DFT results

| compound | symmetry | system | functional | remark | formation energy [eV per atom] |
|---|---|---|---|---|---|
| hexagonal Ti₄Ir₃ | P6₃/m | - | PBEsol | - | -0.70 |
| CuAuO2 | P21/m | - | BEEF-vdW | doubtful: it includes the strain energy of another functional's geometry | -0.24 |
| HfZr2S3Te3 | P1 | sheet, 1 layer | rVV10 | - | -1.15 |
| orthorhombic Cu₂ZnAl₂ | Pmmn | - | optB86b-vdW | doubtful: it includes the strain energy of another functional's geometry | -0.15 |
| monoclinic Ni₃PdPt₄Sn₄ | Cm | - | r²SCAN | - | -0.26 |
| Nb4N5 | I4/m | - | PET-OMAD-S (machine-learned potential) | - | -1.25 |
| orthorhombic CaMg₃CuSe₅ | Imm2 | - | PBEsol | - | -1.09 |
| trigonal HfNbSnS₆ | P312 | - | PET-OMat-S (machine-learned potential) | doubtful: it includes the strain energy of another functional's geometry | -0.91 |
| CoNiCu6 | P3m1 | - | SevenNet-l3i5 (machine-learned potential) | - | 0.03 |
| monoclinic Hf₆ZrNbN₈ | C2 | - | optB88-vdW | doubtful: it includes the strain energy of another functional's geometry | -2.06 |
| InCrS3 | Cmc21 | - | rVV10 | - | -0.69 |
| hexagonal TiMo₃N₄ | P6₃/mmc | - | SevenNet-l3i5 (machine-learned potential) | - | -0.72 |